Computed values

NiPt2Zn (I4/mmm) / DFT (PBEsol) / density of states within about 0.4 eV of the Fermi energy 0.920 states/eV per atom / electron spin polarization in an energy window around EF -37.18 % / largest local spin magnetic moment μ_spin 0.653 μB
TlHgInCl6 (P312) / r2SCAN meta-GGA / me* 0.81 m0
NbTaTe8Zr2 (P-3m1), neutral Nb on the Zr site (Nb(Zr)), 36-atom supercell, referenced to the pure elements / r2SCAN+D3(BJ) / ΔEf 1.69 eV
Se5SiY5 (P-1), neutral Se interstitial (Se(i)), cell size N_atoms = 33 / DFT (PBEsol) (remark: doubtful: it relaxed to a cell whose proportions differ from the given one's by over 8%) / density of states within about 0.4 eV of the Fermi energy 0.254 states/eV per atom